Simulation summary

nitric acid monohydrate (R-3) / r²SCAN+rVV10 / bulk modulus 15 GPa
TlCdAsSe<sub>3</sub> (Pmn2<sub>1</sub>), temperature: 300 / Boltzmann equation in PET-MAD, on a structure that the potential relaxed and DFT didn't / share of the lattice thermal conductivity that is tunnelling between modes at 300 K by the Boltzmann equation in a learned potential 48.77 % / share of the heat-carrying phonons' scattering that is by four-phonon collisions at 300 K by the Boltzmann equation in a learned potential 18.4 % / free path beyond which half of the heat is carried at 300 K by the Boltzmann equation in a learned potential 8.1 nm / lattice thermal conductivity along a at 300 K by the Boltzmann equation in a learned potential 0.29 W/(m K) / lattice thermal conductivity along b at 300 K by the Boltzmann equation in a learned potential 0.22 W/(m K) / lattice thermal conductivity along c at 300 K by the Boltzmann equation in a learned potential 0.29 W/(m K)